near-interface O vacancy complexed with 2 F atoms for SiO₂ on the polar faces of GaN, 1.4 Å from the N-face GaN (000-1) interface (interface 2) into the amorphous SiO₂ by HISS (remark: one site in one model; not checked against measurements) => total detachment energy of 2 F to free atoms at unchanged charge state 0 9.80 eV, energy gained on binding 2 isolated fluorine atoms, Fermi level at the CBM of GaN 9.80 eV
N vacancy decorated with 2 F atoms in the interfacial region of Al₂SiO₅ on GaN(0001), depth 1.5 Å in the GaN, Ga-polar (0001) face against Al₂SiO₅, interface 1 by HISS (remark: one site in one model; the defect moves or rebonds away from this site; not checked against measurements) => total detachment energy of 2 F to free atoms at unchanged charge state +1 9.19 eV
an O vacancy with added 2 F near the interface of SiO2 on relaxed Si0.5Ge0.5(001), 0.0 Å into the amorphous SiO2 from interface 1 by DFT-r2SCAN (remark: one site in one model; not checked against measurements) => total detachment energy of 2 F to free atoms at unchanged charge state 0 10.03 eV, binding energy w.r.t. 2 gas-phase F atoms (positive when bound), Fermi level at the valence band edge of Si₀.₅Ge₀.₅ 10.03 eV, dissociation energy into 2 free F atoms, Fermi level at midgap of Si₀.₅Ge₀.₅ 10.03 eV, energy gained on binding 2 isolated fluorine atoms, Fermi level at the CBM of Si₀.₅Ge₀.₅ 10.03 eV